Calculated properties

HfTiMoPd in P4mm was studied in GAM, where its bulk modulus equals 151 GPa.
Within PET-OMat-S (machine-learned potential), V4W in R-3m (at a pressure of 3 GPa) is found to have a volume of 13.8 Å³ per atom.
TiCoPtAl in F-43m (+2.4% uniaxial strain along [001]) was studied in EAM (force field), where its volume equals 14.7 Å³ per atom.
CaNi3Si2 in P6/mmm (+2% biaxial strain in the (10-10) plane) was studied in r2SCAN, where its volume equals 14.1 Å³ per atom.
Within r²SCAN+rVV10, Co3Zn4 in R-3m (remark: doubtful: the cells may differ in a second way, such as a distortion that only some of them made, so their differences needn't come from the stated change) is found to have a volume of 12.3 Å³ per atom.
Cs2InSb in P21/m (under uniaxial strain of -0.5% in the [010] direction) was studied in PET-OMAD-S (machine-learned potential), where its energy relative to the unstrained cell equals 0.086 meV/atom and its uniaxial stress, positive in tension equals -0.116 GPa.
ZnBAsO5 in P3121 was studied in HSE06, where its volume equals 10.3 Å³ per atom.
HfZrFe7 in Cm was studied in SCAN+rVV10 (remark: doubtful: it includes the strain energy of another functional's geometry), where its energy of formation equals -0.16 eV per atom.
Within PET-MAD-S 1.6 (machine-learned potential), Al2SbAsS6Se2 in P1 is found to have an energy of formation of -0.53 eV per atom.
Au7Ag in Fm-3m was studied in r2SCAN, where its energy of formation equals -0.03 eV per atom.
Within r2SCAN, Cs4CdSc2Cl12 in R-3m (remark: doubtful) is found to have a mean electron mass of 2.40 electron masses.
Within HSE06+D3, CIN in Pmmn is found to have a volume of 29.0 Å³ per atom.
Within MS-B86bl, MoCo5Si4 in P4/mmm (using the MoRu5Si4 cell parameters) is found to have a density of states within about 0.2 eV of the Fermi level of 0.367 states/eV per atom, a spin polarisation near the Fermi level of 21.26 % and a largest spin moment on one atom of 1.017 μB.
Ba2TiSnS6 in P4mm was studied in HSE06, where its computed smallest direct gap equals 0.713 eV.
ordered CdS0.6Se0.4 in Immm was studied in HSE06, where its computed band gap equals 0.65 eV.
Sn2Cd3SeTe4 in Cm was studied in r2SCAN, where its energy of formation equals -0.35 eV per atom.
Within LDA+SOC, MnFe in Cmmm is found to have a density of states within about 0.2 eV of the Fermi level of 1.649 states/eV per atom, a largest spin moment on one atom of 0.124 μB and a largest orbital moment on one atom, in size of 0.003 μB.
Within r2SCAN, BaYAlO4 in Imma is found to have a hole mass (harmonic mean over directions) of 1.262 m_e.
Measurements on TaSi2 (P6222) find a refractive index of 3.607. Within r2SCAN, TaSi2 in Pnma is found to have a reflectance at 589 nm of 38.11 %, a refractive index at 589 nm of 3.553, an extinction coefficient at 589 nm of 1.494, a refractive index at 193 nm of 2.206 and an extinction coefficient at 193 nm of 3.489.
Within HSE06, IrGa2Al6 in P-62m is found to have a lowest optical phonon at the zone centre (negative if imaginary) of 91.26 cm⁻¹.
Within PBEsol, Na2ZrF6 in P-31m is found to have a lattice constant a of 5.505 Å, a lattice constant c of 4.807 Å, a density of 3.306 g/cm³ and a mean distance to the nearest neighbour of 2.081 Å.
Al4Te2SeS in R3m was studied in rVV10, where its energy of formation equals -0.57 eV per atom.
AsCl3 in R-3 (at a pressure of 1.5 GPa) was studied in evGW0@r²SCAN, where its computed smallest direct gap equals 6.285 eV.
Within BEEF-vdW, Ru7Co in R-3m is found to have a computed band gap of 0.00 eV.
Within PET-OMat-S (machine-learned potential), LuNi2Si3 in I4/mmm is found to have an energy of formation of -0.70 eV per atom.
Pt4S3Se3Te2 in Cm (shear strain of +1.8% between the [100] and [010] directions) was studied in r²SCAN+D3(BJ), where its computed band gap equals 0.00 eV.
Within r2SCAN, La4Y2Ge3Se3 in C2/m is found to have a lattice constant a of 7.483 Å, a lattice constant b of 12.93 Å, a lattice constant c of 7.511 Å, a density of 5.768 g/cm³, a mean distance to the nearest neighbour of 2.996 Å and a β of the conventional cell of 109.7 °.
CsCl-type MnRh (↑↑↓) was studied in r2SCAN, where its net moment equals 0.81 μB per atom.
V2Pt2Se7Te in P3m1 (FM state) was studied in r²SCAN+D3(BJ), where its volume equals 21.8 Å³ per atom.
ZrIrCuAl in F-43m was studied in SCAN, where its density of states within about 0.4 eV of the Fermi level equals 0.567 states/eV per atom.
Within PBEsol, K2LiAg3V2O8 in P-4 (+1% biaxial strain in the (001) plane) is found to have a mean electron mass of 0.91 electron masses.
Cs2MgGeS4 in I-42m was studied in HSE06, where its computed band gap equals 3.99 eV.